Computed values

Within DFT (r2SCAN), HfAg in P4/nmm is found to have an energy of formation of -0.1 eV per atom.
YCoSi2 in Cmcm was studied in DFT (r2SCAN), where its energy of formation equals -0.7 eV per atom.
half-Heusler TiPdSn in F-43m was studied in DFT (r2SCAN), where its energy of formation equals -0.6 eV per atom.
CaIn2Bi in P4/mmm was studied in r2SCAN+rVV10, where its energy of formation equals -0.5 eV per atom.
Within DFT (r2SCAN), KMgP in P4/nmm, tetragonal is found to have an energy of formation of -0.8 eV per atom.
LuZr₂N₃ in Immm, orthorhombic was studied in DFT (r2SCAN), where its energy of formation equals -2.0 eV per atom.
Within DFT (r2SCAN), Ti₆C₅ in C2/m, monoclinic is found to have an energy of formation of -1.0 eV per atom.
CuAlTeSe in Cc was studied in hybrid DFT (HSE06), where its energy of formation equals -0.6 eV per atom.